Computed values

r²SCAN+rVV10 run on Ba1 P2 Sn2 (R-3m, #166) finished: cutoff MFP giving half of the total lattice thermal conductivity at 300 K by the BTE with the r2SCAN meta-GGA = 33.8 nm, four-phonon scattering fraction for heat-carrying modes at 300 K from the Boltzmann transport equation with r2SCAN = 21.6 %
r2SCAN meta-GGA run on Ba2 Ir1 O5 (Pnma, #62) finished: cutoff MFP giving half of the total lattice thermal conductivity at 300 K by the BTE with the r2SCAN meta-GGA = 13.7 nm, four-phonon scattering fraction for heat-carrying modes at 300 K from the Boltzmann transport equation with r2SCAN = 11.1 %
r2SCAN meta-GGA run on Ge1 Sc4 Te4 (C2/m, #12) finished: cutoff MFP giving half of the total lattice thermal conductivity at 300 K by the BTE with the r2SCAN meta-GGA = 58.4 nm, four-phonon scattering fraction for heat-carrying modes at 300 K from the Boltzmann transport equation with r2SCAN = 5.0 %
r2SCAN meta-GGA run on Ca6Al7O16F (I-42d) finished: cutoff MFP giving half of the total lattice thermal conductivity at 300 K by the BTE with the r2SCAN meta-GGA = 6.0 nm, four-phonon scattering fraction for heat-carrying modes at 300 K from the Boltzmann transport equation with r2SCAN = 23.9 %
r2SCAN meta-GGA run on Gd1 O4 V2 (I41/amd, #141) finished: cutoff MFP giving half of the total lattice thermal conductivity at 300 K by the BTE with the r2SCAN meta-GGA = 31.6 nm, four-phonon scattering fraction for heat-carrying modes at 300 K from the Boltzmann transport equation with r2SCAN = 8.2 %
r2SCAN meta-GGA run on O12 Sr3 Ta4 (Im-3, #204) finished: cutoff MFP giving half of the total lattice thermal conductivity at 300 K by the BTE with the r2SCAN meta-GGA = 6.0 nm, four-phonon scattering fraction for heat-carrying modes at 300 K from the Boltzmann transport equation with r2SCAN = 11.6 %
r²SCAN+rVV10 run on CdInSbS (R3m) finished: cutoff MFP giving half of the total lattice thermal conductivity at 300 K by the BTE with the r2SCAN meta-GGA = 123.8 nm, four-phonon scattering fraction for heat-carrying modes at 300 K from the Boltzmann transport equation with r2SCAN = 27.2 %
r2SCAN meta-GGA run on Ag1 F6 Ni1 (P-1, #2) finished: cutoff MFP giving half of the total lattice thermal conductivity at 300 K by the BTE with the r2SCAN meta-GGA = 13.3 nm, four-phonon scattering fraction for heat-carrying modes at 300 K from the Boltzmann transport equation with r2SCAN = 15.9 %